Within r2SCAN, Mn₂FeGa₃ in Cmce is found to have a NN Fe–Ga separation of 2.64 Å and a NN Mn–Ga separation of 2.65 Å.
Within r2SCAN, Ti₄CP₂N in P-3m1 is found to have a NN Ti–N separation of 2.15 Å, a NN Ti–C separation of 2.17 Å and a NN Ti–P separation of 2.49 Å.
Within r2SCAN, Ti₃NbMn₄ in Pmmm is found to have a NN Ti–Mn separation of 2.59 Å and a NN Nb–Mn separation of 2.61 Å.
CaRhGe₃ in I4mm was studied in r2SCAN, where its NN Rh–Ge separation equals 2.38 Å and its NN Ca–Ge separation equals 3.22 Å.
Within r2SCAN, VFe₂Ru in F-43m is found to have a d_NN(Fe–Fe) of 2.54 Å, a NN V–Fe separation of 2.54 Å and a NN V–Ru separation of 2.54 Å.
Zr₃Ga₇ in C2/m was studied in r2SCAN, where its d_NN(Ga–Ga) equals 2.73 Å and its NN Zr–Ga separation equals 2.77 Å.
BaCo(CO₃)F₂ in P6₃ was studied in r2SCAN+U, where its NN C–O separation equals 1.28 Å, its NN Co–F separation equals 1.96 Å and its NN Ba–F separation equals 2.84 Å.
LaPdAu2 in Cmcm was studied in r2SCAN, where its NN Pd–Au separation equals 2.79 Å and its NN La–Pd separation equals 2.97 Å.
LaAg₆Sn₆ in Immm was studied in r2SCAN, where its NN Ag–Sn separation equals 2.90 Å, its d_NN(Sn–Sn) equals 2.91 Å and its NN La–Sn separation equals 3.31 Å.
Ca2Ni2Al in C2/c was studied in r2SCAN, where its NN Ni–Al separation equals 2.43 Å and its NN Ca–Ni separation equals 2.95 Å.
Within r2SCAN, NbV₄W in F-43m is found to have a d_NN(V–V) of 2.49 Å, a NN Nb–V separation of 2.92 Å and a NN V–W separation of 2.92 Å.
Within r2SCAN, Sr2Pd3In in P63/mmc is found to have a NN Pd–In separation of 2.81 Å and a NN Sr–Pd separation of 3.25 Å.